r2SCAN gives a $\mathrm{Ca_{Ta}}$ center in LiNbO3-type LiTaO$_{3}$ (remark: this charge state isn't settled) a Bader charge of the Ca atom in charge state +3 of 1.62 e.